First-principles data

| crystal | space group | system | method | remark | result |
|---|---|---|---|---|---|
| beta-Si3N4 | P63/m | P on Si's site next to interstitial O, net spin 0 μB at charge +1 and 1 μB at charge 0, in a metastable form at charge +1 | DD-r2SCAN | it has rearranged away from the named sites; the pair isn't bound at some charges | configuration coordinate displacement ΔQ for the +1/0 transition 3.98 amu^½ Å; peak atomic displacement for the +1/0 charge-state pair 0.74 Å |
| diamond cubic Si | Fd-3m | Si-As pair (Si_i–As_Si), net magnetization 1 μB (q = +2), 0 μB (q = +1), metastable geometry for q = +1 | r2SCAN meta-GGA | one charge is never the lowest (negative U); it has rearranged away from the named sites; the pair isn't bound at some charges | configuration coordinate displacement ΔQ for the +2/+1 transition 2.75 amu^½ Å; peak atomic displacement for the +2/+1 charge-state pair 0.49 Å |
| monoclinic HfO2 | - | vacancy-C pair (V_O–C_O), on O bonded to 4 Hf at 2.20 Å on average and O bonded to 3 Hf at 2.08 Å on average, magnetization 1 μB per cell at charge +1 and 0 μB per cell at charge 0 | r2SCAN meta-GGA | one charge is never the lowest (negative U) | configuration coordinate displacement ΔQ for the +1/0 transition 2.94 amu^½ Å; peak atomic displacement for the +1/0 charge-state pair 0.11 Å |
| wurtzite AlN | P63mc | Sr substitutional on Al, net magnetization 3 μB (q = +2), 2 μB (q = +1), metastable geometry for q = +1 | DD-r2SCAN | the spin is unsure | configuration coordinate displacement ΔQ for the +2/+1 transition 1.90 amu^½ Å; peak atomic displacement for the +2/+1 charge-state pair 0.16 Å |
| low quartz (SiO2) | - | Mg-F pair (Mg_Si–F_O), total magnetic moment 1 μB for q = 0 and 0 μB for q = -1 | DD-r2SCAN | - | configuration coordinate displacement ΔQ for the 0/-1 transition 2.48 amu^½ Å; peak atomic displacement for the 0/-1 charge-state pair 0.22 Å |